First-principles data

Crystal  Space group  Theory  Number of 5d electrons per mercury atom in filled states  Barycentre of the filled part of the Hg 5d band referenced to the valence band edge Ev [eV]  Number of 3d electrons per manganese atom in filled states  Barycentre of the filled part of the Mn 3d band referenced to the valence band edge Ev [eV]  Number of 2p electrons per carbon atom in filled states  Barycentre of the filled part of the C 2p band referenced to the valence band edge Ev [eV]
C8H16HgMnN12S8  I-4, no. 82  r2SCAN+rVV10  10  -6.10  5.2  -1.72  2.0  -5.25